Calculated properties

## Cs2LaPrSe4 (P2/m, No. 10)
r2SCAN+rVV10 results
hole mass (along b): 0.71 m_e
hole mass (along a): 0.72 m_e
hole mass (normal to the ab plane): 3.4 m_e